With LDA, we obtain for orthorhombic As1 Rb1 [No. 63] (remark: doubtful: the k-mesh, or the interpolation on it, may be too coarse) a mean Fermi velocity ⟨v_F⟩ of 4.627 10⁵ m/s.

With r²SCAN-L, we obtain for monoclinic Cl4 F2 Lu1 Y1 [No. 5] (remark: doubtful) a hole effective mass m_h* harmonically averaged over directions of 1.536 m₀.

Calculations on Mg5CdTe6 [P31m] with PBEsol+D3(BJ)+U+SOC yield a computed band gap of 1.7 eV.

Calculations on rhombohedral Ge2 S3 [No. 148] with LDA (remark: doubtful: it includes the strain energy of another functional's geometry) yield a ΔH_f of -0.2 eV/atom.

With HSEsol, we obtain for LaAg2Pt3 [Cmmm] (on the lattice of LaRh2Pt3) a computed band gap of 0.0 eV.

With r2SCAN, we obtain for trigonal silver aluminum disulfide [No. 156] ((0001)-plane biaxial strain: -3%) an out-of-plane strain normal to (0001) of 1.568 %.

With vdW-DF-cx, we obtain for Be2SeTe [I-42d] (+1.5% biaxial strain in the (100) plane) a V/N of 20 Å³ per atom.

With SevenNet-0 (machine-learned potential), we obtain for monoclinic Ag3 Al1 Sn2 Sr6 [No. 5] a lowest optical phonon frequency at Γ (imaginary shown as negative) of 46.19 cm⁻¹.

Calculations on SrSnC [P4/nmm] with HSE06 yield a C33 of 125.8 GPa, a C44 of 34.78 GPa, a ν (Hill average) of 0.197, a polycrystalline longitudinal sound velocity of 4.285 km s⁻¹, a v_t (polycrystal) of 2.633 km s⁻¹ and an elastic-constant Debye temperature T_D of 303.1 K.

With SG4, we obtain for tetragonal Mg2 Na1 Rb1 Sb2 [No. 99] a CBM effective mass of 0.14 m₀.

Calculations on TiMnRhGe [F-43m] (on the lattice of TiMnRhSn) with PBEsol (remark: doubtful: the gap is so narrow that the bands may be crossed or inverted) yield a computed band gap of 0.1 eV.

With r2SCAN, we obtain for tetragonal Al1 Ba1 Mg1 Pt2 [No. 119] a resistivity ρ at 300 K of 16 μΩ-cm.

With PET-OMAD-S (machine-learned potential), we obtain for tetragonal Al1 Ba1 Pd1 Si2 [No. 107] a C44 of 48.23 GPa, a ν (Hill average) of 0.284, a polycrystalline longitudinal sound velocity of 4.870 km s⁻¹, a v_t (polycrystal) of 2.674 km s⁻¹ and an elastic-constant Debye temperature T_D of 325.8 K.

With PET-OMAD-S (machine-learned potential), we obtain for rhombohedral Hg5 S3 Te2 [No. 160] a C44 of 11.23 GPa, a ν (Hill average) of 0.377, a polycrystalline longitudinal sound velocity of 2.873 km s⁻¹, a v_t (polycrystal) of 1.277 km s⁻¹ and an elastic-constant Debye temperature T_D of 139.9 K.

Calculations on monoclinic Al1 La1 O8 Ta2 [No. 10] with r2SCAN (remark: doubtful) yield a CBM effective mass of 1.03 m₀.

With PET-OMat-S (machine-learned potential), we obtain for trigonal Cd1 Mg2 Se4 Zn1 [No. 156] (remark: without LO-TO splitting) an ω_max(Γ) of 307 cm⁻¹.

With HSEsol, we obtain for orthorhombic Ag1 Ca1 La1 Pd1 [No. 38] a density of states N(E) averaged over approximately E_F ± 0.2 eV of 0.563 states/eV per atom and a mean Fermi velocity ⟨v_F⟩ of 4.575 10⁵ m/s.

With PBEsol, we obtain for ZrAuIn [P63mc] a C33 of 128.7 GPa, a C44 of 59.39 GPa, a ν (Hill average) of 0.294, a polycrystalline longitudinal sound velocity of 4.115 km s⁻¹, a v_t (polycrystal) of 2.224 km s⁻¹ and an elastic-constant Debye temperature T_D of 270.5 K.

Calculations on triclinic Ge7 Si4 Sn1 [No. 1] with r2SCAN yield a unit-cell edge length a of 6.936 Å, a lattice constant b of 6.937 Å, a lattice parameter c of 6.937 Å, a ρ of 4.506 g/cc, a mean distance to the closest neighbouring atom of 2.413 Å and a min. Sn–1NN distance of 2.569 Å.

Calculations on tetragonal dimagnesium germanide [No. 129] with r2SCAN (remark: without LO-TO splitting) yield an ω_max(Γ) of 317 cm⁻¹.

Calculations on Cu2HgGeS2Se2 [Fmm2] with PBEsol yield a ΔH_f of -0.3 eV/atom.

Calculations on orthorhombic Au1 Cs1 Te2 Zn1 [No. 67] with PBEsol yield a total (electronic + ionic) dielectric constant of 13.

Calculations on KSc2BiO6 [R3] (at 8 GPa) with PBEsol yield a computed smallest direct gap of 1.436 eV.

Calculations on VPtS3Se [P3m1] with HSE06+D3(BJ) yield a largest local magnetic moment (spin contribution) of 1.403 μB.

Calculations on triclinic Ge1 O4 Si1 [No. 1] with HSE06 yield a computed smallest direct gap of 6.488 eV.

Calculations on trigonal Hg1 Mg3 Pb2 S6 [No. 156] with PBEsol (remark: without LO-TO splitting) yield an ω_max(Γ) of 354 cm⁻¹.

With r2SCAN, we obtain for monoclinic Cu1 F4 Mg1 [No. 14] a V/N of 11 Å³ per atom.

With r²SCAN+D3(BJ), we obtain for thortveitite-type indium pyrosilicate (under uniaxial strain of +2% in the [001] direction) an elastic strain energy of 2.311 meV atom⁻¹ and a σ_uniaxial (tensile > 0) of 3.168 GPa.

Calculations on rhombohedral Al2 As1 In2 P3 [No. 160] (under uniaxial strain of +1% in the [0001] direction) with r2SCAN yield a unit-cell edge length a of 4.043 Å, a lattice parameter c of 40.30 Å, a ρ of 3.943 g/cc, a mean distance to the closest neighbouring atom of 2.451 Å, a min. In–1NN distance of 2.521 Å and a longest In bond length in the first coordination shell of 2.576 Å.

With PBEsol, we obtain for orthorhombic Ge2 Si2 Ta1 Ti3 [No. 47] a density of states N(E) averaged over approximately E_F ± 0.2 eV of 0.612 states/eV per atom, a Voigt–Reuss–Hill shear modulus of 56.37 GPa, a Hill Young's modulus E_H of 149.7 GPa, a ν (Hill average) of 0.327, a polycrystalline longitudinal sound velocity of 5.527 km s⁻¹ and a v_t (polycrystal) of 2.800 km s⁻¹.

Calculations on trigonal Au3 Pd1 Pt2 [No. 164] with PBEsol yield a V/N of 16 Å³ per atom.

Calculations on rhombohedral BiFeO3 [R3c] (-1.5% uniaxial strain along [0001], other dimensions held) with TM (remark: doubtful: the cell isn't fully relaxed) yield a net magnetic moment μ of 0.0 Bohr magnetons per atom. As measured, BiFeO3 (perovskite) has a saturation moment per atom of 0.01 μB (in a saturating field, 5 K, weak ferromagnetism of canted antiferromagnet, epitaxial film, SQUID magnetometry).